Q: What does vdW-DF2 give for the (010) surface of SnGe5 in P21/m (4.1 Å film, hydrogen-capped) (remark: doubtful: it includes the strain energy of another functional's geometry)?
A: The E_surf with the bulk solid and H2 molecules as reference states is 0.427 J/m2.

Q: What does HSE06 hybrid DFT give for the (110) facet of SnGe3 in Pmm2 (3.5 Å slab, dangling bonds saturated with H) (remark: doubtful: it includes the strain energy of another functional's geometry)?
A: The E_surf with the bulk solid and H2 molecules as reference states is 0.405 J/m2.